Calculated properties

Calculations on the gas-phase reaction Mo((CH3)3CN)2(N(CH3)2)2 → Mo(CH3C(CH3)N)((CH3)3CN)(N(CH3)2)2 + CH3 with rev-vdW-DF2//PBE0-D3(BJ) (remark: not checked against measurements) yield a heat of reaction, ΔH, at 298 K of 262.3 kJ mol⁻¹. Calculations on a free pair of neutral vanadium and gallium atoms (lowest electronic state found, head-on collision, vs. center-of-mass energy) with scalar-relativistic r2SCAN (remark: not checked against measurements) yield a distance of closest approach at 300 eV of 0.745 Å, a distance of closest approach at 1000 eV of 0.528 Å and a distance of closest approach at 3000 eV of 0.3696 Å. Calculations on the reaction C2H3O2* → C2H3O* + O* at a full inhibitor layer of acetic acid (bound by AcOH → C2H3O2* + ½ H2; 5.6 per nm²) on bare TiN(100) slab (1.78 nm² surface unit cell) with r2SCAN+rVV10 yield a d_TS(C–O) of the bond cleaved in the reaction of 1.86 Å and a lower bound on the imaginary frequency of the transition state of 317 cm⁻¹. Calculations on the reaction Ta-O + HF → Ta-F + H-O of one molecule with one Ta-O bond in Ta2O5 glass (lowest among the bonds of this kind examined) with r2SCAN on r2SCAN+rVV10 geometries (remark: barely checked against measurements; a learned potential made the glass; probably about 0.2 eV too low, to judge by coupled cluster on molecules; the search is unsure in glasses with a metal; the molecule may have easier ways to react; the attacked bond doesn't fully break) yield an energy of the transition state with respect to the separated reactants (free molecule and glass) of -0.20 eV. Calculations on the reaction GaCH3(g) + H* → GaH(CH3)* (insertion in a surface bond) at a surface Al atom on AlN(0001):H (fractional H surface coverage 0.75, slab supercell with 1.00 nm² surface area per side) with RPBE//r2SCAN+rVV10 (remark: not checked against measurements; other bonds change too; the saddle may be that of another motion) yield a backward reaction barrier of 1.13 eV. With ωB97M-V//r2SCAN+rVV10, we obtain for the reaction O-H* + HfCp(NMe2)3 → O-Hf(C5H5)(NMe2)2* + HNMe2 (HfCp(NMe2)3 = (cyclopentadienyl)tris(dimethylamido)hafnium) at a full inhibitor layer of ethanethiol (bound by EtSH + OH* → C2H5S* + H2O; 3.3 per nm²) on OH-terminated amorphous HfO2 (6.7 OH nm⁻²) (1.19 nm² surface unit cell) (remark: not checked against measurements; a surface atom is drawn up, over an unknown barrier; an unconfirmed saddle; one patch of a glass that a learned potential made) an E_TS relative to the separated reactants of -0.22 eV, an activation energy from the adsorbed state of 0.82 eV and an inhibitor-induced shift in transition-state energy (inhibited minus uninhibited surface, each at its best site) of 1.58 eV. With r2SCAN, we obtain for an O atom (bonded to 2 Ga and 1 Zn; 2.01 Å from the defect) at interstitial H (charge +1; as a hydroxyl; nearest metals Zn at 2.3 Å, Ga at 2.4 Å, Ga at 2.8 Å, Zn at 3.0 Å and Zn at 3.1 Å) in amorphous GaZnO_x (Ga/Zn = 1/2) (remark: not checked against measurements; a learned potential made the glass; includes a lasting rearrangement of the glass; without the cell's charged background, about 0.2 eV higher per unit of positive charge; with the core hole its sign may differ) an initial-state ΔBE(O 1s) vs. the O mean in the defect-free film of 0.11 eV and an initial-state ΔBE(O 1s) vs. the same atom without the defect of 0.28 eV. With r2SCAN, we obtain for the bcc Mo(110) / 7.1 Cl atoms per nm² / bcc W(110) junction (listed from the bottom up, strained by up to 0.3%, close-packed rows parallel) (remark: an idealized interface; a lower structure may exist) an average Bader charge of Cl atoms in the interlayer of -0.74 e and a min. Cl-Mo interatomic distance, d_min of 2.37 Å. With rev-vdW-DF2, we obtain for Al3Sc(111) slab with Al/Sc termination and a N(CH3)2 adsorbate layer (1.16 nm² surface supercell) (remark: the surface itself rearranges) a work function of the adsorbate-covered surface at 6.0 per nm² of 3.31 eV and a mean Bader partial charge summed over each adsorbate, at 6.0 adsorbates per square nanometer of -0.74 e. Calculations on Al(CH3)F* dissociation into AlF* and CH3* on Mo(110) with r2SCAN+rVV10//rev-vdW-DF2 (remark: the same calculation in rev-vdW-DF2 missed its lab check; no saddle, as the path falls straight to the products; the top lies below the separated reactants or products) yield an E_max(proposed path) − E(adsorbed reactant) of -0.05 eV. With HSE06, we obtain for Te on a lattice site (Te_{Si}) in diamond cubic silicon in Fd-3m, no. 227 (remark: a less sure level) a ZPL (h⁺ capture at q = +1) of 0.67 eV, a Franck-Condon shift d_FC for capture of a hole by a center of charge +1 of 0.09 eV, a luminescence peak if a centre of charge +1 captures a hole radiatively of 0.59 eV and a 300 K emission peak width (FWHM) for capture of a VBM hole by the +1 charge state of 0.16 eV. With HISS, we obtain for a Ga vacancy near the interface of Al2O3 on GaN(0001) (1.6 Å into the GaN from interface 2, the N face, (000-1), of GaN against Al2O3, at a site bonded to 4 N, Fermi level at the VBM of GaN, against α-Ga) (remark: one site in one model; not converged with the cell's size; a hybrid's energy for a metal is a doubtful reference; not checked against measurements) a formation energy, charge state -3 of 14.83 eV.